DFT results

Calculations on alpha-dibismuth trimolybdenum dodecaoxide with r²SCAN yield a net spin moment of 0.00 Bohr magnetons per atom.

Calculations on Bi1 Li3 O6 Zn2 (C2/m, #12) with r²SCAN yield a net spin moment of 0.00 Bohr magnetons per atom.

Calculations on Pd3 Te2 (I4132, #214) with r²SCAN yield a net spin moment of 0.00 Bohr magnetons per atom.

Calculations on HfTiRuIr (Cmcm) with OFR2 yield a net spin moment of 0.00 Bohr magnetons per atom.

With r²SCAN, we obtain for Fe3 Ga1 Rh2 (P4/mmm, #123) a net spin moment of 1.61 Bohr magnetons per atom.

With r2SCAN+rVV10, we obtain for silver(III) oxide (Fdd2, #43) a net spin moment of 0.00 Bohr magnetons per atom.

Calculations on F18 Nb3 Ni1 (P-1, #2) with r2SCAN+rVV10 (remark: the magnetic order is undecided) yield a net spin moment of 0.14 Bohr magnetons per atom.

Calculations on Bi4O7 (P-1) with r2SCAN+rVV10 yield a net spin moment of 0.00 Bohr magnetons per atom.

With GGA-PBEsol, we obtain for Ca8 F48 Pa7 Te1 (Fm-3m, #225) (remark: the magnetic order is undecided) a net spin moment of 0.11 Bohr magnetons per atom.

Calculations on NiPd2Pt2 (P4/mmm) with r²SCAN yield a net spin moment of 0.50 Bohr magnetons per atom.

With GGA-PBEsol, we obtain for sodium niobate (P-1, #2) a net spin moment of 0.00 Bohr magnetons per atom.

Calculations on As8 Cs8 Ni1 Pt3 (C2/m, #12) with HSE yield a net spin moment of 0.00 Bohr magnetons per atom.

Calculations on Hf4 Mn1 N5 (I4/m, #87) with r²SCAN yield a net spin moment of 0.00 Bohr magnetons per atom.

With r²SCAN, we obtain for NbPtAl (P-62m) a net spin moment of 0.00 Bohr magnetons per atom.

Calculations on SrLa2Cu2O7 (I4mm) with r²SCAN yield a net spin moment of 0.00 Bohr magnetons per atom.

With r²SCAN, we obtain for Hg1 In31 O48 (P-1, #2) (remark: the magnetic order is undecided) a net spin moment of 0.01 Bohr magnetons per atom.

Calculations on Cu1 O9 V3 (P-6c2, #188) with r²SCAN (remark: the magnetic order is undecided) yield a net spin moment of 0.15 Bohr magnetons per atom.

With r²SCAN, we obtain for Co1 Sn1 W2 (I4/mmm, #139) a net spin moment of 0.51 Bohr magnetons per atom.

Calculations on Ta7Te4Se9 (P1) with r2SCAN+rVV10 (remark: the magnetic order is undecided) yield a net spin moment of 0.00 Bohr magnetons per atom.

Calculations on B3 O6 Sb1 (R3, #146) with r²SCAN yield a net spin moment of 0.00 Bohr magnetons per atom.

With r²SCAN, we obtain for Co2 Ni1 Pt3 (Cmmm, #65) a net spin moment of 1.04 Bohr magnetons per atom.

With r2SCAN+rVV10, we obtain for SnS2 (Imma) a net spin moment of 0.00 Bohr magnetons per atom.

Calculations on Mo2 Sc1 W1 (Fm-3m, #225) with r²SCAN yield a net spin moment of 0.00 Bohr magnetons per atom.

With r2SCAN+U+rVV10, we obtain for nickel dichromate (R-3, #148) (remark: the magnetic order is undecided) a net spin moment of 0.20 Bohr magnetons per atom.

Calculations on Ba1 La1 O8 Y4 (Pmc21, #26) with r²SCAN yield a net spin moment of 0.00 Bohr magnetons per atom.

With r2SCANh, we obtain for LaIrO3 (Pnma) a net spin moment of 0.00 Bohr magnetons per atom.

With r²SCAN, we obtain for In1 Ir1 Sm1 (P-62m, #189) (remark: 4f moments left out) a net spin moment of 0.00 Bohr magnetons per atom.

With r²SCAN, we obtain for Bi1 K1 Te2 (R-3m, #166) a net spin moment of 0.00 Bohr magnetons per atom.

With r2SCAN+U, we obtain for Ca2 O9 Ti5 (P1, #1) a net spin moment of 0.00 Bohr magnetons per atom.

Calculations on K6Si2H5S4Cl (I4) with HSE yield a net spin moment of 0.00 Bohr magnetons per atom.

Calculations on Pd4 Si1 (Cmmm, #65) with r²SCAN yield a net spin moment of 0.00 Bohr magnetons per atom.

Calculations on Cs3 Sc1 Te3 (C2/m, #12) with r2SCAN+rVV10 yield a net spin moment of 0.00 Bohr magnetons per atom.